{"formula": "BiLiF4", "sg": "I41/a", "xc": "r²SCAN", "closest Li–F contact distance [Å]": 1.89, "closest Bi–F contact distance [Å]": 2.34}
{"formula": "Ga2Ca5N4", "sg": "Cmce", "xc": "r²SCAN", "closest Ga–N contact distance [Å]": 1.94, "closest Ca–N contact distance [Å]": 2.40}
{"formula": "Pb3As2O8", "sg": "P21/c", "xc": "r²SCAN", "closest As–O contact distance [Å]": 1.68, "closest Pb–O contact distance [Å]": 2.37}
{"formula": "GaAuO2", "sg": "P63/mmc", "xc": "r²SCAN", "closest Ga–O contact distance [Å]": 2.00, "closest Au–O contact distance [Å]": 2.09}